r2SCAN meta-GGA run on SrMoN3 (P1) finished: formation energy = -0.75 eV/atom
r2SCAN meta-GGA run on V3ZnC (Cmcm) finished: formation energy = -0.33 eV/atom
r2SCAN+rVV10 run on C12H20O4 (P21) finished: formation energy = -0.32 eV/atom
r2SCAN+U run on Bi2MgNiO6 (P21/c) finished: formation energy = -1.50 eV/atom
r2SCAN+U run on Ti2TaO6 (C2/m) finished: formation energy = -3.21 eV/atom
r2SCAN meta-GGA run on Mg3Au2In3 (P-62m) finished: formation energy = -0.36 eV/atom
r2SCAN meta-GGA run on MoCrIr6 (P-6m2) finished: formation energy = -0.28 eV/atom
r2SCAN meta-GGA run on Zr3Au2Al7 (R-3m) finished: formation energy = -0.54 eV/atom
r2SCAN meta-GGA run on BaSr2CaCu (P4/mmm) finished: formation energy = 0.05 eV/atom
r2SCAN+rVV10 run on SrPuBr4 (R-3m) finished: formation energy = -2.10 eV/atom
r2SCAN meta-GGA run on PdPt5Cu4 (P4/mmm) finished: formation energy = -0.13 eV/atom
r2SCAN meta-GGA run on NiPtP (P21/m) finished: formation energy = -0.45 eV/atom
r2SCAN meta-GGA run on TaW2Mo (F-43m) finished: formation energy = -0.12 eV/atom
r2SCAN meta-GGA run on RbH2PO3 (P21/c) finished: formation energy = -1.75 eV/atom
r2SCAN meta-GGA run on Ni9AlAs2 (P4/mmm) finished: formation energy = -0.24 eV/atom
r2SCAN meta-GGA run on TiRh4Zn3 (I4/mmm) finished: formation energy = -0.67 eV/atom